Simulation summary

An O atom (bonded to 2 Ga and 1 Zn; 2.82 Å from the defect) at an O vacancy holding one H (charge -1; as H on metal; the missing O was bonded to 3 In and 1 Ga; nearest metals In at 2.2 Å, In at 2.2 Å, Ga at 2.6 Å, In at 2.9 Å and In at 3.0 Å) in amorphous mixed oxide of indium, gallium and zinc in the atomic proportions 4:1:1 was studied in r²SCAN (remark: such values missed their lab check; a learned potential made the glass; metals trap two of the electrons, and in HSE06 such forms are almost never as stable as charge +1; includes a lasting rearrangement of the glass), where its C_Q (e²qQ/h) of ¹⁷O equals 3.93 MHz and its quadrupolar asymmetry parameter η_Q equals 0.57.
Within LAK on r2SCAN geometries, an O atom (bonded to 1 Ga and 3 Zn; 2.96 Å from the defect) at an O vacancy holding one H (charge -1; as H on metal; the missing O was bonded to 1 In and 3 Zn; nearest metals Ga at 1.5 Å, In at 1.8 Å, Zn at 2.5 Å, Zn at 2.6 Å and Zn at 3.3 Å) in amorphous mixed oxide of indium, gallium and zinc in the atomic proportions 1:1:4 (remark: such values missed their lab check; a learned potential made the glass; metals trap two of the electrons, and in HSE06 such forms are almost never as stable as charge +1; the sign means little, as η is near 1) is found to have a C_Q (e²qQ/h) of ¹⁷O of -2.88 MHz.
An O atom (bonded to 1 In and 2 Ga; 2.69 Å from the defect) at interstitial H (charge -1; as a hydroxyl; nearest metals Zn at 2.5 Å, In at 2.7 Å, Ga at 2.8 Å, In at 2.8 Å and In at 3.0 Å) in amorphous In-Ga-Zn oxide (In:Ga:Zn = 1:3:2) was studied in LAK on r2SCAN geometries (remark: such values missed their lab check; a learned potential made the glass; metals trap two of the electrons, and in HSE06 such forms are almost never as stable as charge +1; includes a lasting rearrangement of the glass), where its C_Q (e²qQ/h) of ¹⁷O equals 3.86 MHz.
An O atom (bonded to 1 In, 2 Ga and 1 Zn at 1.84 to 2.44 Å) in amorphous In-Ga-Zn oxide (In:Ga:Zn = 2:1:1) (defect-free, quenched sample 2) was studied in r2SCAN with semicore states (remark: such values missed their lab check; a learned potential made the glass), where its C_Q (e²qQ/h) of ¹⁷O equals -3.44 MHz.
An O atom (bonded to 3 In and 1 Zn at 1.90 to 2.29 Å) in amorphous In-Ga-Zn oxide (In:Ga:Zn = 5:1:3) (defect-free, quenched sample 2) was studied in r2SCAN with semicore states (remark: such values missed their lab check; a learned potential made the glass; the sign means little, as η is near 1), where its C_Q (e²qQ/h) of ¹⁷O equals 2.16 MHz.
Within r²SCAN, an O atom (bonded to 1 In and 2 Ga; 2.65 Å from the defect) at an O vacancy holding one H (charge -1; as H on metal; the missing O was bonded to 1 In and 3 Ga; nearest metals Ga at 1.5 Å, Ga at 2.1 Å, Ga at 2.1 Å, In at 2.3 Å and In at 3.5 Å) in amorphous ternary oxide containing indium and gallium in a mole ratio of 1 to 5 (remark: such values missed their lab check; a learned potential made the glass; metals trap two of the electrons, and in HSE06 such forms are almost never as stable as charge +1) is found to have a C_Q (e²qQ/h) of ¹⁷O of 5.69 MHz and a quadrupolar asymmetry parameter η_Q of 0.20.
An O atom (bonded to 3 In at 2.03 to 2.13 Å) in amorphous ternary oxide containing indium and zinc in a mole ratio of 2 to 1 (defect-free quenched configuration #1) was studied in r²SCAN (remark: such values missed their lab check; a learned potential made the glass), where its C_Q (e²qQ/h) of ¹⁷O equals 3.75 MHz and its quadrupolar asymmetry parameter η_Q equals 0.35.
An O atom (bonded to 1 In, 1 Ga and 2 Zn; 3.14 Å from the defect) at an O vacancy (charge 0; the missing O was bonded to 2 In and 2 Ga; nearest metals Ga at 1.5 Å, Ga at 1.9 Å, In at 2.4 Å, In at 2.5 Å and Zn at 3.5 Å) in amorphous In-Ga-Zn oxide (In:Ga:Zn = 4:2:3) was studied in r²SCAN (remark: such values missed their lab check; a learned potential made the glass; it may ionize in a larger cell), where its C_Q (e²qQ/h) of ¹⁷O equals 4.04 MHz and its quadrupolar asymmetry parameter η_Q equals 0.34.